Calculated properties

## the gas-phase dissociative electron attachment e⁻ + TiCpH3 → TiH3⁻ + Cp
PBE0-D3(BJ)//ωB97X-D3(BJ) results
remark: not checked against measurements
0 K thermochemical threshold energy: 2.69 eV

## Y at the position of one Hf atom in amorphous HfO₂ between Ru(0001) electrodes, 2.7 Å from the electrode's outer plane at interface 1, at a site bonded to 5 O + 3 Ru, 10.5×10¹³ per cm²
LAK results
remark: one site in one model
defect-to-electrode electron transfer (Bader charge analysis): -0.34
Bader charge of the Y atom: 2.19 e

## amorphous InGaO_x (In/Ga = 1/2), O atom (of those within 4 Å) whose 1s level changes most at an O vacancy (charge +2)
HSE06 on r2SCAN geometries results
remark: such values missed their lab check; a learned potential made the glass; some sites include a lasting rearrangement of the glass
8-site mean of the magnitude of C_Q = eQV_zz/h for O-17: 4.53 MHz
smallest absolute ¹⁷O NQCC (C_Q) of 8 oxygen sites: 0.49 MHz
maximum absolute nuclear quadrupole coupling constant C_Q of oxygen-17 among 8 sites: 6.92 MHz
standard deviation (1σ) of the magnitude of the ¹⁷O quadrupolar coupling constant C_Q over 8 sites: 2.39 MHz
mean magnitude of the ¹⁷O quadrupolar coupling constant C_Q over the 3 sites coordinated by 2 In and 2 Ga: 1.89 MHz
mean magnitude of the ¹⁷O quadrupolar coupling constant C_Q over the 3 sites coordinated by 1 In and 2 Ga: 5.86 MHz

## CHC(C)O(ads) → CC(C)O(ads) + H(ads) on the Mo(321) surface
harmonic transition-state theory on rev-vdW-DF2 results
remark: this method missed its lab check on barriers
base-10 logarithm of the forward reaction rate constant in s⁻¹ at 200 °C: 4.7
base-10 logarithm of the forward reaction rate constant in s⁻¹ at 300 °C: 6.2
base-10 logarithm of the forward reaction rate constant in s⁻¹ at 400 °C: 7.2
300 °C reverse rate constant per site at unit coverages, log10(k/s⁻¹): 4.8

## AlMe3 adsorbed on fluorinated α-Al2O3(0001), with 5.1 terminal F and 5.1 bridging F per nm², coverage 0.73 per nm², reacted: split into AlC2H6 (on F) and CH3 (on Al), 1 Al-C bond opened
r2SCAN+rVV10 results
remark: not checked against measurements; counts from the monomer, though the vapour can be largely dimers; other products may be lower
E_ads for reactive adsorption from the gas phase (negative if exothermic): -2.41 eV

## H-terminated 4H-SiC(0001) (one H per surface Si atom), etch step (*C)2SiF2 + HF(g) → (*C)SiF3 + *CH (HF breaking the Si-C back bond; once the site has reacted with 1 HF), 0.98 nm² cell
transition-state theory on r2SCAN+rVV10 results
remark: this method missed its lab check on barriers; on the hexagonally stacked one of this polytype's two terraces
common logarithm of the rate in s⁻¹ per empty site for crossing the barrier from the gas at 1 Torr and 25 °C: -27.5
common logarithm of the rate in s⁻¹ per empty site for crossing the barrier from the gas at 1 Torr and 250 °C: -14.7
common logarithm of the rate in s⁻¹ per empty site for crossing the barrier from the gas at 1 Torr and 600 °C: -7.8
log10(k/s⁻¹) for barrier crossing from the adsorbed state at 25 °C: -21.8
log10(k/s⁻¹) for barrier crossing from the adsorbed state at 250 °C: -7.7

## amorphous In2O3, O atom (bonded to 3 In; 2.69 Å from the defect) at an O vacancy holding one H (charge +1; as H on metal; the missing O was bonded to 4 In; nearest metals In at 2.0 Å, In at 2.5 Å, In at 2.6 Å, In at 3.0 Å and In at 3.7 Å)
DFT-r2SCAN results
remark: not checked against measurements; a learned potential made the glass; without the cell's charged background, about 0.2 eV higher per unit of positive charge; with the core hole its sign may differ
initial-state O 1s core-level shift (CLS) from the mean O binding energy in the defect-free film: 0.13 eV
O 1s binding energy shift in the initial-state approximation, relative to the same atom without the defect: 0.18 eV

## amorphous phase of In-Ga-Zn-O with 1:3:2 cation stoichiometry, In atom (bonded to 5 O; 3.14 Å from the defect) at interstitial H (charge -1; as a hydroxyl; nearest metals Ga at 2.4 Å, Zn at 2.7 Å, Ga at 2.9 Å, In at 3.1 Å and In at 3.2 Å)
DFT-r2SCAN results
remark: such values missed their lab check, which had only other elements; a learned potential made the glass; metals trap two of the electrons, and in HSE06 such forms are almost never as stable as charge +1; includes a lasting rearrangement of the glass
¹¹⁵In NQCC (C_Q): -284 MHz
EFG tensor asymmetry: 0.76

## La- and Nb-codoped o-HfO₂ (Pca2₁), La at 6.25% and Nb at 6.25% of the cation sublattice, (001) film at 0% biaxial strain, one quasi-random Hf28La2Nb2O64 cell, single domain, axis 1 the long one and 3 along the polarization as counted from fluorite
r2SCAN+rVV10 results
remark: not checked against measurements
piezoelectric constant e33: -1.60 C m⁻²
piezoelectric constant e31: -1.94 C m⁻²
piezoelectric constant e32: -1.51 C m⁻²
piezoelectric constant e15: -0.28 C m⁻²
piezoelectric constant e24: 0.70 C m⁻²

## an isolated pair of neutral Be and K atoms, lowest electronic state found, head-on collision, by centre-of-mass energy
scalar-relativistic r2SCAN results
remark: not checked against measurements
minimum interatomic separation R_min in a collision at 1000 eV: 0.2761 angstrom
minimum interatomic separation R_min in a collision at 3000 eV: 0.1518 angstrom

## sphalerite-type Al₀.₇₅Sc₀.₂₅N with Ca and Zr occupying 2.08% and 2.08% of the cation sublattice, respectively, stress-free, one quasi-random Al34Sc12ZrCaN48 cell
r2SCAN+rVV10 results
V per cation: 23.10 Å3

## the gas-phase dissociation Co(MeCp)2 → Co(MeCp) + MeCp
ωB97M-V//ωB97X-D3(BJ) results
remark: not checked against measurements
bond dissociation energy at 0 K: 3.60 eV

## P21/c monoclinic phase of ZrO₂ with Ba dopants at 3.12% of cation sites and charge-neutralizing O vacancies at 1.56% of sites, clamped to the polar phase's (001) plane at 0% biaxial strain, in its own lowest orientation, one quasi-random Zr31BaO63 cell
DFT-r2SCAN results
remark: not checked against measurements
total energy difference with respect to the Pca2_1 ferroelectric film: -29.4 meV per formula unit

## wurtzite GaN(0001) capacitor with B-terminated ZrB₂(0001) electrodes under short-circuit boundary conditions, 8 cation planes thick, AlB2-type ZrB2 strained to fit the film, abrupt single-domain model, planes counted from the interface that the polarization points away from
r2SCAN+rVV10 results
remark: not checked against measurements
average cation Bader charge in cation layer 7: 1.62 e
average cation Bader charge in cation layer 8: 1.44 e

## gas-phase reaction cyclo[C(CH2CH3)(SiH3)CHCHCHCH] → cyclo[C(SiH3)CHCHCHCH] + C2H5
rev-vdW-DF2//PBE0-D3(BJ) results
Δ_rH(298 K): 289.5 kJ/mol

## amorphous SiO2 with 4.1 OH per nm², reaction O-H* + SiMe(OMe)3 → O-SiMe(OMe)2* + MeOH (first ligand exchange), 1.45 nm² cell
r2SCAN+rVV10 results
remark: one patch of a glass that a learned potential made
TS bond length of the new H-O bond: 1.09 angstrom
TS bond length of the new Si-O bond: 2.07 angstrom
TS bond length of the scissile O-H bond: 1.35 angstrom
TS bond length of the scissile Si-O bond: 1.77 angstrom
lower limit of the transition-state imaginary vibrational frequency: 423 cm^-1

## hexagonal wurtzite Al₀.₇₅Sc₀.₂₅N(0001) slab between the Ta-terminated (111) surfaces of two TaN electrodes shorted together, 8 cation planes thick, ordered alloy with zigzag chains of the rarer cation, rock-salt TaN strained to fit the film, abrupt single-domain model, planes counted from the interface that the polarization points away from
r2SCAN+rVV10 results
remark: not checked against measurements; an electrode reconstructed
average cation Bader charge in cation layer 1: 2.24 e
average cation Bader charge in cation layer 2: 2.26 e
average cation Bader charge in cation layer 3: 2.26 e
average cation Bader charge in cation layer 4: 2.26 e
average cation Bader charge in cation layer 5: 2.26 e
average cation Bader charge in cation layer 6: 2.26 e

## non-polar orthorhombic Hf₀.₅Zr₀.₅O₂ (space group Pbcn) doped with 6.25 cat.% Ce, clamped to the polar phase's (111) plane at +3% biaxial strain, in its own lowest orientation, one quasi-random Hf15Zr15Ce2O64 cell
DFT-r2SCAN results
remark: not checked against measurements
total energy difference with respect to the Pca2_1 ferroelectric film: 14.8 meV per formula unit

## diamond cubic Si (Fd-3m), interstitial H, net spin 0 μB at charge +1 and 1 μB at charge 0
DD-r2SCAN + one-dimensional multiphonon theory with HSE06 coupling results
remark: one charge is never the lowest (negative U); from an extrapolated curve; other routes probably dominate; such values missed their lab check badly, and real capture can be far faster
σ_n (direct multiphonon, 300 K, q = +1): 7.4e-16 cm²

## α-silicon nitride, substitutional tin impurity at the silicon site (Sn(Si)), on the 6c site with 4 N neighbours at a mean 1.74 Å
DFT-r2SCAN results
Bader charge on Sn for defect charge state q = 0: 2.24 e
Bader charge on Sn for defect charge state q = -2: 1.23 e

## the gas-phase dissociative ionization e⁻ + SnH3(NHMe) → SnH2(NHMe)⁺ + H + 2 e⁻
ωB97M-V//ωB97X-D3(BJ) results
remark: not checked against measurements
0 K thermochemical threshold energy: 9.78 eV

## gas-phase ion-pair formation e⁻ + EtC≡CEt → CH3CH2CCCH2⁺ + CH3⁻ + e⁻, parent molecule: 3-hexyne
B2GP-PLYP-D3(BJ)//ωB97X-D3(BJ) results
remark: not checked against measurements
0 K thermochemical threshold energy: 10.94 eV

## one Kr atom on free-standing pristine hexagonal bilayer SiO2, in its well within the opening
HSE06-D3(BJ) on r2SCAN+rVV10 geometries results
calculated gap between the highest occupied and lowest unoccupied states at Γ for a sheet supercell of 84 atoms: 7.42 eV

## ClF₃/TiN(100), clean surface, coverage 0.86 per nm², reacted: split into Cl (on Ti) and 3 × F (on Ti), 3 Cl-F bonds opened
r2SCAN+rVV10 results
Σq_Bader over the original adsorbate atoms: -2.60 e
adsorbate-induced work-function shift, Δφ: 2.19 eV

## the reaction Ru(dmbd)* → Ru(CH3C(CH2)C(CH2)CH2)* + H* on Ru/Si-terminated CsCl-type RuSi(110), dmbd: 2,3-dimethylbutadiene
harmonic transition-state theory on rev-vdW-DF2 results
remark: this method missed its lab check on barriers; the barrier may be too low, as DFT didn't follow the whole path
base-10 logarithm of the forward reaction rate constant in s⁻¹ at 200 °C: 3.1
base-10 logarithm of the forward reaction rate constant in s⁻¹ at 300 °C: 4.8
base-10 logarithm of the forward reaction rate constant in s⁻¹ at 400 °C: 6.0
300 °C reverse rate constant per site at unit coverages, log10(k/s⁻¹): 8.1

## Co(0001) carrying one adatom, reaction CoCl2(NH3)* → CoCl2(NH3)(g) at the added Co atom (originally bonded to 3 Co), 1.31 nm² cell
rev-vdW-DF2//r2SCAN+rVV10 results
remark: not checked against measurements; a state may be metastable
energy change on desorption of the etch product: 3.00 eV

## amorphous phase of In-Ga-Zn-O with 1:1:2 cation stoichiometry, Ga atom (bonded to 4 O; 3.21 Å from the defect) at an O vacancy holding one H (charge +1; as H on metal; the missing O was bonded to 1 Ga and 2 Zn; nearest metals Zn at 1.7 Å, Zn at 1.8 Å, Ga at 2.6 Å, Zn at 3.1 Å and Ga at 3.2 Å)
DFT-r2SCAN results
remark: such values missed their lab check; a learned potential made the glass
⁷¹Ga NMR quadrupolar coupling parameter C_Q: 13.8 MHz
EFG tensor asymmetry: 0.72

## orthorhombic (Pca2_1) Hf₀.₅Zr₀.₅O₂(111) ferroelectric capacitor with Ru(0001) electrodes at zero bias, 6 cation planes thick, ordered alloy, hcp Ru strained to fit the film, abrupt single-domain model, polarization counted from cubic fluorite, with 1/4 O added for each outermost cation at its top interface, polarized toward the top interface, at the interface that the polarization points away from
r2SCAN+rVV10 results
remark: not checked against measurements
density of atomic contacts across the interface between film-side Hf and electrode-side Ru: 15.5 per nm²
shortest Hf(film)–Ru(electrode) distance: 3.01 angstrom
average Hf–Ru contact length (Hf in the film, Ru in the electrode): 3.43 angstrom

## am-InGaZnO₄, Zn atom (bonded to 4 O; to 5 O without the defect; 2.58 Å from the defect) at interstitial H (charge -1; as a hydroxyl; nearest metals Zn at 2.6 Å, Ga at 2.7 Å, In at 2.7 Å, Zn at 2.8 Å and Ga at 2.8 Å)
DFT-r2SCAN results
remark: not checked against measurements; a learned potential made the glass; metals trap two of the electrons, and in HSE06 such forms are almost never as stable as charge +1; without the cell's charged background, about 0.2 eV higher per unit of positive charge; with the core hole its sign may differ
initial-state Zn 1s core-level shift (CLS) from the mean Zn binding energy in the defect-free film: 0.02 eV
Zn 1s binding energy shift in the initial-state approximation, relative to the same atom without the defect: -0.07 eV

## clean CoSi₂(111) surface with Si–Co–Si trilayer termination, intact adsorbed MeSH, coverage 0.91 per nm²
r2SCAN on r2SCAN+rVV10 geometries results
WF after adsorption: 4.45 eV

## amorphous InZnO_x (In/Zn = 1/1), O atom (bonded to 3 In and 1 Zn; to 2 In and 1 Zn without the defect; 3.67 Å from the defect) at an O vacancy holding two H (charge +2; as one H on metal and a hydroxyl; the missing O was bonded to 4 In; nearest metals In at 2.0 Å, In at 2.1 Å, In at 2.4 Å, In at 2.6 Å and In at 3.5 Å)
LAK on r2SCAN geometries results
remark: such values missed their lab check; a learned potential made the glass
C_Q (e²qQ/h) of ¹⁷O: 2.36 MHz

## the reaction CH3C(O)NCH2* → CH3C(O)NCH* + H* on Ru(10-15)
r2SCAN+rVV10//rev-vdW-DF2 results
remark: not checked against measurements
surface reaction energy ΔE, each adsorbate in its own cell: -0.03 eV